According to hybrid DFT (HSE06), ordered Ge0.625Si0.375 (No. 215) has a theoretical band gap Eg of 1.05 eV.
According to DFT (r2SCAN), CaZn7O8 (No. 156) (+1.5% biaxial strain in the (10-10) plane) has a unit-cell parameter c of 5.329 angstrom, a ρ of 5.183 g/cm^3, a mean nearest-neighbour distance of 1.985 angstrom, a min. Zn–1NN distance of 1.947 angstrom, a distance from Zn to its farthest first-shell neighbor of 2.017 angstrom and a relative change in the (10-10) interplanar spacing of -1.814 %.